Computed values

With r2SCAN meta-GGA, we obtain for ordered Na0.5Li0.5BaF3 (space group P-3m1) a calculated Eg (direct) of 8.02 eV.
Calculations on Rb2PtBr2Cl4 (space group I4/mmm) with DFT (PBE) yield a volume per atom of 31.5 A^3/atom.
With HSEsol, we obtain for ordered Mg0.75Cd0.25S (space group R-3m) a calculated Eg (direct) of 3.29 eV, a ρ_calc of 3.64 g cm⁻³ and a ΔE vs. competing phases of 37 meV per atom.
Calculations on Sc2FeIr5B2 (space group P4/mbm) with DFT (PBE) yield a ρ_calc of 13.91 g cm⁻³, a ΔE vs. competing phases of -59 meV per atom, an E_coh per atom of 6.94 eV per atom and a DOS(EF) of 0.35 per eV per atom.
With HSE06 hybrid DFT, we obtain for KTiCuAs2 (space group I-4m2) a calculated VBM–CBM gap of 1.00 eV.
With DFT (PBE), we obtain for Si4B2O9F4 (space group P1) a ρ_calc of 1.12 g cm⁻³, a ΔE vs. competing phases of 5 meV per atom and an E_coh per atom of 6.11 eV per atom.
With r2SCAN meta-GGA, we obtain for Y2Pt2Pb (space group P4/mbm) a volume per atom of 22.5 A^3/atom.
With r2SCAN meta-GGA, we obtain for Mn3FeGeAs (space group Pmm2) a net magnetic moment μ of 0.94 μB/atom.